DFT results

Crystal & Symmetry & System & Theory & Remark & Result & experiment \\
\hline
BiSb$_{3}$Se$_{2}$Te$_{3}$S & #8 & - & PBE+D4 & - & mixing energy relative to BiSb$_{3}$Se$_{2}$Te$_{4}$ and BiSb$_{3}$Se$_{2}$S$_{4}$ in the Cm structure 2.611 meV per atom & - \\
Ag2Ni3Sn2 & Cm & (010) surface, 4.0 Å film & MACE-MPA-0 (machine-learned potential) & - & surface energy 0.87 J m⁻² & - \\
YScGaN3 & P3m1 & Zn substituting for Ga, 1 in 4 & MACE-MPA-0 (machine-learned potential) & - & energy of substitution 0.66 eV & - \\
Pb$_{2}$ZrTiO$_{6}$ & #25 & nitrogen substitutional on oxygen (next to 2 Zr), 8.33% N & PBE+U & - & calculated maximum gap around the Fermi energy 1.341 eV; calculated gap between the highest occupied and lowest unoccupied levels 0.000 eV & - \\
Rb2GeS3 & C2/m & - & AM05 & - & calculated maximum gap around the Fermi energy 2.103 eV; calculated gap between the highest occupied and lowest unoccupied levels 2.103 eV & - \\
BaPbNb$_{2}$O$_{6}$ & #225 & neutral lead-on-niobium antisite defect, 30-atom cell, from the pure elements & SevenNet-0 (machine-learned potential) & - & E$_{form}$ 3.18 eV & - \\
MnP & - & (001)-oriented film, about 9 Å thick & DFT-PBE & - & unit cell dimension a 3.171 Å; unit-cell parameter b 5.199 Å; mean distance to the closest neighbouring atom 2.275 Å; z$_{max}$ − z$_{min}$ of the atomic positions 7.982 Å & - \\
In$_{3}$Ga$_{9}$TeSe$_{2}$S$_{9}$ & #157 & - & MACE-MPA-0+D3(BJ) (machine-learned potential) & - & mean atomic volume 24.5 A^3/atom & - \\
CoNiSi$_{4}$ & #166 & germanium substitutional on silicon (10-fold site), 1 in 16 & DFT-PBEsol & - & unit cell dimension a 3.784 Å; c lattice constant 18.55 Å; average distance from the impurity site to the 10 nearest atoms 2.545 Å; ΔV$_{atom}$/V$_{atom}$ 0.986 % & - \\
Ti & #225 & (110) face, 8.6 Å film & DFT-PBE & - & calculated band gap 0.00 eV & bulk Ti (hexagonal): band gap = 0 eV (a metal, no gap) \\
AlB2-type MnB$_{2}$ & - & neutral manganese-on-boron antisite defect, 24-atom cell & DFT-PBE & - & density of states within about 0.4 eV of the Fermi energy 0.446 states/eV per atom; spin polarization P close to the Fermi level 2.91 %; total magnetization of the cell 3.747 μB; largest on-site spin moment 2.111 μB & - \\
Mg$_{3}$O$_{2}$Se & #164 & - & HSEsol & - & calculated band gap 0.00 eV & - \\
LuIn$_{2}$GaO$_{6}$ & #146 & - & DFT (r2SCAN) & - & calculated maximum gap around the Fermi energy 2.473 eV; calculated gap between the highest occupied and lowest unoccupied levels 2.473 eV & - \\
L21 NbRu$_{2}$Al & - & (110) face, 8.7 Å film & SevenNet-l3i5 (machine-learned potential) & - & surface energy 2.25 J m⁻² & - \\
HfSnSe$_{4}$ & #12 & - & DFT-PBE & doubtful & density of states within about 0.4 eV of the Fermi energy 0.224 states/eV per atom & - \\
In$_{2}$GaAlP$_{4}$ & #156 & (11-20) face, 10.1 Å film & DFT-PBE & - & E$_{vac}$ − E$_{VBM}$ 5.41 eV & - \\
KNaMg2As2 & P4mm & neutral K vacancy, 24-atom cell, from the pure elements & r2SCAN+D4 & doubtful: it includes the strain energy of another functional's geometry & E$_{form}$ 2.18 eV & - \\
ordered Ga$_{0.5}$Sc$_{0.5}$N & #160 & (11-20) face, 5.0 Å film & DFT-PBEsol & - & mean distance to the closest neighbouring atom 1.927 Å; distance between the top and bottom atomic planes of the slab 3.408 Å; shortest interatomic distance d$_{min}$ 1.851 Å & - \\
stannite-type Cu$_{2}$ZnGeTe$_{4}$ & - & cadmium substitutional on copper, 1 in 8 & DFT (r2SCAN) & - & calculated maximum gap around the Fermi energy 0.331 eV; calculated gap between the highest occupied and lowest unoccupied levels 0.000 eV & - \\
MnS & I-4m2 & Bi substituting for Mn, 1 in 16 & DFT-PBE & - & total magnetization of the cell 4 μB; largest on-site spin moment 3.840 μB & - \\
BiInSe$_{2}$Te & #160 & - & PET-OMAD-S+D3(BJ) (machine-learned potential) & - & mean atomic volume 26.4 A^3/atom & - \\
TiGe & P63/mmc & (0001) surface, 15.2 Å film & DFT-PBEsol & - & density of states at the Fermi level 0.499 states/eV per atom & - \\
InGa$_{2}$Sb$_{3}$ & #156 & (11-20) face, 4.4 Å film & revPBE+D3 & - & E$_{vac}$ − E$_{CBM}$ 3.44 eV & - \\
Co2Cu & P2/m & - & EAM (force field) & - & bulk elastic modulus 161 GPa & - \\